{"compound": "Pr₂Cu₂O₅", "space_group": "No. 55", "method": "r2SCAN+U", "field gradient Vzz (Cu) [×10²¹ V/m²]": -8.07, "field gradient's asymmetry (Cu)": 0.09, "quadrupole coupling size (Cu) [MHz]": 42.9, "highest NQR line (Cu) [MHz]": 21.5}